Simulation summary

HSE06 gives an iodine dopant on a sulfur site (I(S)) (4-fold site) in Chevrel-phase Mo₃S₄ (1 in 16) (remark: doubtful: it includes the strain energy of another functional's geometry) a substitution energy of 0.87 eV.